First-principles data

When diffusion of the N self-interstitial along the Σ5 (001) twist grain boundary in rock-salt TiN is calculated with DFT (r2SCAN) (remark: not checked against measurements), the energy of the defect at the boundary minus that of the same defect in bulk TiN is -5.72 eV.